Calculated properties

Within PET-OMat-S (machine-learned potential), HfO8TiW2 (Pmmm, orthorhombic) (-0.8% biaxial strain in the (010) plane) (remark: doubtful: it relaxed to a cell whose proportions differ from the given one's by over 8%) is found to have a volume of 12 Å³/atom.